Computed values

## Mo(110)-(2×1)-O (θ = 1/2, 3-fold hollow sites), surface Mo atom (bonded to O and 10 Mo, and to 2 C of the adsorbate; 1.1 Å below the adsorbate-free surface's top heavy atom; one of 2 alike) beside intact adsorbed 3-hexyne, surface coverage 0.89 nm⁻²
r2SCAN ΔSCF on r2SCAN+rVV10 geometries results
remark: its lab check passed, but had no case like this; a bond of the surface opens
Mo 3d5/2 core-level binding energy relative to EF (calibrated against one experimental peak): 228.20 eV
ΔBE(Mo 3d5/2) vs. the substrate peak: 0.31 eV
initial-state contribution to the substrate-referenced molybdenum 3d5/2 binding-energy shift: 0.38 eV
final-state term of ΔEB(Mo 3d5/2) relative to the substrate peak: -0.07 eV